DFT results

- surface reaction Mo(CH₂CHCHCH₂)₂* + O* ⟶ Mo(CH₂CHCHCH₂)* + CH₂CHCH(CH₂)O* on the Mo(110) slab: r²SCAN+rVV10//rev-vdW-DF2 (remark: this method puts whole depositions too far uphill) reaction energy at infinite separation of the adsorbed species 1.80 eV
- the reaction C6H6* → cyclo[CCHCHCHCHCH]* + H* on Si-terminated TiSi(210) (axes b < c < a): optB88-vdW//rev-vdW-DF2 (remark: not checked against measurements) reaction energy at infinite separation of the adsorbed species 0.23 eV
- bare Ru(0001) slab, reaction Hf(NO3)4 → HfN4O12* (with its ring open) at a full inhibitor layer of bis(dimethylamino)dimethylsilane (bound by SiMe2(NMe2)2 → SiC6H17N2* + ½ H2; 1.9 per nm²), less one molecule per cell,, 1.57 nm² cell: rev-vdW-DF2//r²SCAN+rVV10 (remark: not checked against measurements; other bonds change too) ΔE_rxn (separated reactants → adsorbed products) -6.32 eV
- α-cristobalite SiO₂(101) surface with a single-silanol density of 4.9 nm⁻², reaction O-SiMe3* + OH → O-SiMe2(OH)* + Me (ligand's substitution by a radical; following O-H* + SiMe3(NMe2) → O-SiMe3* + HNMe2; the grafted Si is bonded to one O of the surface), 1.63 nm² cell: r²SCAN+rVV10 (remark: not checked against measurements; other bonds change too) reaction energy ΔE, separated reactants → separated products -1.82 eV, E(adsorbed products) − E(separated reactants), before desorption -2.06 eV, E_des of the gaseous product 0.25 eV
- hydroxylated m-ZrO₂(1̄11), bridging OH coverage 4.5 nm⁻², reaction Ru(chd)(CO)3 → RuC9H8O3* (in which its C bonds to the surface's O; Ru(chd)(CO)3 = tricarbonyl(1,3-cyclohexadiene)ruthenium), 1.33 nm² cell: ωB97M-V//r²SCAN+rVV10 (remark: not checked against measurements) ΔE_rxn (separated reactants → adsorbed products) -0.39 eV
- reaction CuO(dmap)* → CuO* + dmap* on Cu(111), dmap: 1-dimethylamino-2-propoxide: optB88-vdW//rev-vdW-DF2 (remark: this method puts whole depositions too far uphill) reaction energy at infinite separation of the adsorbed species 0.58 eV
- SiClN(C(CH₃)(NCH₃))(CH₃)(a) fragmentation to SiN(C(CH₃)(NCH₃))(CH₃)(a) + Cl(a) on (111)-oriented CoSi₂ with a terminating layer of Si: optB88-vdW//rev-vdW-DF2 (remark: not checked against measurements) reaction energy at infinite separation of the adsorbed species 0.16 eV
- the reaction CH3C* + O* → CH2C* + OH* on W(110): r²SCAN+rVV10//rev-vdW-DF2 (remark: not checked against measurements) reaction energy at infinite separation of the adsorbed species 1.21 eV
- conversion of adsorbed Mo(NH₃)Cl₄ to adsorbed Mo(HCl)(NH₂)Cl₃ on Mo/N-terminated β-Mo₂N(001): RPBE//rev-vdW-DF2 (remark: this method puts whole depositions too far uphill) reaction energy at infinite separation of the adsorbed species 1.18 eV
- CH₃NCH₂* → CH₃NCH* + H* step on the Al-terminated γ-TiAl(110) slab: optB88-vdW//rev-vdW-DF2 (remark: not checked against measurements) reaction energy at infinite separation of the adsorbed species -0.46 eV
- CHOH(a) → HCO(a) + H(a) on RhAl(110)-Al/Rh: RPBE//rev-vdW-DF2 (remark: not checked against measurements) reaction energy at infinite separation of the adsorbed species -0.61 eV
- the reaction SiBrI3* → SiBrI2* + I* on Si-terminated NbSi2(10-12): r²SCAN+rVV10//rev-vdW-DF2 (remark: not checked against measurements) reaction energy at infinite separation of the adsorbed species -1.72 eV
- SiHCH₂CHCH₂(a) → SiCH₂CHCH₂(a) + H(a) on NiSi(111)-Ni/Si: rev-vdW-DF2 (remark: not checked against measurements; the surface itself rearranges; a pose that displaces a surface atom is lower) reaction energy at infinite separation of the adsorbed species -0.23 eV
- bare Si(100), with buckled dimers (p(2×2)), reaction Ge2H6 → GeH2(GeH3)* + H*, 1.18 nm² cell: HSE06-D3(BJ)//r²SCAN+rVV10 (remark: not checked against measurements) ΔE_rxn (separated reactants → adsorbed products) -2.56 eV
- amorphous HfO₂ with 6.7 OH/nm², reaction O-[C3H9Si]* + HfCp(NMe2)3 → O-Hf(C5H5)(NMe2)2* + [C3H9Si]NMe2 (HfCp(NMe2)3 = (cyclopentadienyl)tris(dimethylamido)hafnium) at a full inhibitor layer of (dimethylamino)trimethylsilane (bound by SiMe3(NMe2) + H* → SiC3H9* + C2H7N; 2.5 per nm²), 1.19 nm² cell: optB88-vdW//r²SCAN+rVV10 (remark: not checked against measurements; one patch of a glass that a learned potential made; other bonds change too; the separated products may be too high) overall reaction energy, separated reactants to separated products -0.20 eV
- the reaction Ta(Cp)* + H* → Ta* + CpH* on Al-terminated Al3Ta(110): rev-vdW-DF2 (remark: this method puts whole depositions too far uphill) reaction energy at infinite separation of the adsorbed species 2.21 eV
- PF₂O* → PF₂* + O* on Rh(211): r²SCAN+rVV10//rev-vdW-DF2 (remark: not checked against measurements; the slab's lower magnetic state isn't used) reaction energy at infinite separation of the adsorbed species 0.50 eV
- the reaction chain-C6* → CCCC* + C2* on Ni-terminated δ-Ni2Si(100) (axes b < a < c), chain-C6: a chain of bare carbon atoms: r²SCAN+rVV10//rev-vdW-DF2 (remark: not checked against measurements) reaction energy at infinite separation of the adsorbed species 0.25 eV
- splitting of adsorbed IrF into iridium and fluorine adatoms on the (211) face of iridium already covered with 5.5 hydrogen atoms per square nanometer, 1.09 nm² cell: r²SCAN+rVV10//rev-vdW-DF2 (remark: this method puts whole depositions too far uphill) reaction energy at infinite separation of the adsorbed species 0.80 eV
- SiHCl₂* → SiHCl* + Cl* on Ni(111): r²SCAN+rVV10//rev-vdW-DF2 (remark: not checked against measurements) reaction energy at infinite separation of the adsorbed species -0.61 eV
- reaction Al(EtCp)I2* → Al(EtCp)I* + I* on Al/Co-terminated CoAl(110): r²SCAN+rVV10//rev-vdW-DF2 (remark: this method puts whole depositions too far uphill; a bond is so stretched that an adsorbate may be little more than its pieces; the slab's lower magnetic state isn't used) reaction energy at infinite separation of the adsorbed species -0.09 eV
- TiN(111), with a full layer of O in the places of the next N, and H on one O in three, reaction SiMe2(NMe2)2 → SiC6H18N2(H)* (in which the surface's O-H bond parts, with what it took from the surface in brackets; SiMe2(NMe2)2 = bis(dimethylamino)dimethylsilane), 0.93 nm² cell: r²SCAN+rVV10 (remark: not checked against measurements) ΔE_rxn (separated reactants → adsorbed products) -1.24 eV
- (0001) surface of β-Si₃N₄ with 6.0 OH and 6.0 NH groups per square nanometre, reaction O-H* + Mo(C6H6)2 → O-Mo(C6H6)(C6H6·H)*, 1.50 nm² cell: r²SCAN+rVV10 (remark: not checked against measurements; a structure isn't fully relaxed; the slab has a lower form) ΔE_rxn (separated reactants → adsorbed products) -0.29 eV
- Co(CH₂CHCH₂)(CO)₂(a) → Co(CH₂CHCH₂)(CO)(a) + CO(a) on the cobalt (0001) surface: RPBE//rev-vdW-DF2 (remark: this method puts whole depositions too far uphill) reaction energy at infinite separation of the adsorbed species -0.12 eV
- OSG network (SiCOH) of composition Si₂₇C₁₈O₄₅H₅₄ with 1.5 silicon atoms per CH3 group, reaction Si-CH3 + HF → Si-F + CH4 of one molecule with one Si-CH3 bond, at one 1.84 Å bond picked as typical, with the attacked Si bonded to 3 O and 1 C, and the leaving C to 3 H and 1 Si at angles of 110°, 111° and 111° to the bond: r²SCAN on r²SCAN+rVV10 geometries (remark: the same calculation in r2SCAN+rVV10 missed its lab check on reaction energies; the glass is a bond-switching model) ΔE_rxn (vs. free molecule + empty glass, by-product removed to the gas phase, negative = favourable) -1.60 eV
- organosilica glass (SiCOH) with Si:CH3 = 3:1 (model composition Si₃₀C₁₀O₅₅H₃₀), reaction Si-O + H2O → Si-OH + H-O of one molecule with one Si-O bond, mean over 3 typical bonds: r²SCAN+rVV10 (remark: this method missed its lab check on reaction energies; the glass is a bond-switching model) overall reaction energy from the free gas molecule and guest-free glass to the product (negative if downhill) 0.24 eV
- amorphous Al2O3, reaction Al-O + CH3OH → Al-OCH3 + H-O of one molecule with one Al-O bond, lowest found in a search over such bonds: r²SCAN on r²SCAN+rVV10 geometries (remark: the same calculation in r2SCAN+rVV10 missed its lab check on reaction energies; a learned potential made the glass; the search is unsure in glasses with a metal; the attacked bond doesn't fully break) overall reaction energy from the free gas molecule and guest-free glass to the product (negative if downhill) 0.37 eV
- cleavage of adsorbed SiClN(CH₃)₂ into adsorbed SiN(CH₃)₂ and one Cl adatom on the Si-terminated (021) face of TiSi₂ in the C49 structure (lattice constants ordered a < c < b): rev-vdW-DF2 (remark: not checked against measurements) reaction energy at infinite separation of the adsorbed species -0.47 eV
- reaction CH3CH* → CH3C* + H* on Si-terminated ZrSi2(021) (axes c < a < b): RPBE//rev-vdW-DF2 (remark: not checked against measurements) reaction energy at infinite separation of the adsorbed species -0.20 eV